DFT-r2SCAN gives a neutral vacant O site (Va_O) (site 6 of 6) in V2Gd5O12 (space group C2, #5) (calculated in a cell of 38 atoms) a net spin moment of the cell of 74 μB and a largest spin moment on one atom of 6.759 μB.
DFT-r2SCAN gives As substituting for S in Mg3S2Se (space group Immm) (1 in 18) a net spin moment of the cell of 1 μB and a largest spin moment on one atom of 0.384 μB.
vdW-DF2 predicts that Fe replacing Mo (Fe_Mo) (site 4 of 4) in Mo4S7Te (space group P3m1, #156) (substituted fraction x = 1/12) (remark: doubtful) has a net spin moment of the cell of 0.474 μB and a largest spin moment on one atom of 0.251 μB.
DFT-r2SCAN predicts that In substituting for Tl (site 2 of 2) in NaTl3Cu4Te2O12 (space group C2/m) (1 in 6) (remark: not the ground state) has a net spin moment of the cell of 8 μB and a largest spin moment on one atom of 0.660 μB.
AM05 gives H replacing O (H_O) (5-fold site) in gurimite (V2Ba3O8) (substituted fraction x = 1/16) a net spin moment of the cell of 1 μB and a largest spin moment on one atom of 0.780 μB.
DFT (LDA) predicts that C substituting for N (site 3 of 5) in YSc7N8 (space group P4/mmm) (12.5% C) (remark: doubtful) has a net spin moment of the cell of 0.058 μB and a largest spin moment on one atom of 0.014 μB.
DFT-r2SCAN gives Cl replacing O (Cl_O) (next to 3 Lu) in ScLuLa2O6 (space group P-6m2, #187) (substituted fraction x = 1/24) a net spin moment of the cell of 1 μB and a largest spin moment on one atom of 0.060 μB.
DFT-HSE06 predicts that Cu replacing Hg (Cu_Hg) in HgCdOSe (space group Pca21, #29) (substituted fraction x = 1/8) has a net spin moment of the cell of 1 μB and a largest spin moment on one atom of 0.519 μB.
DFT-r2SCAN predicts that Ti replacing Nb (Ti_Nb) (8-fold site) in Nb3NaO8 (space group Ibam, #72) (substituted fraction x = 1/6) (remark: doubtful: the moment doesn't fit the electron count, so bands are partly filled on this k-mesh) has a net spin moment of the cell of 0.720 μB and a largest spin moment on one atom of 0.076 μB.
EV93 gives Pt replacing Be (Pt_Be) in β-BeO (6.25% Pt-doped) a net spin moment of the cell of 1.999 μB and a largest spin moment on one atom of 1.265 μB.
r²SCAN+D3(BJ) predicts that Sb replacing S (Sb_S) in 1T-VS2 (substituted fraction x = 1/18) (remark: doubtful) has a net spin moment of the cell of 9.024 μB.
DFT-r2SCAN gives Pd replacing Rh (Pd_Rh) in RhTeBr (space group P3m1, #156) (substituted fraction x = 1/9) (remark: doubtful) a net spin moment of the cell of 0.407 μB and a largest spin moment on one atom of 0.133 μB.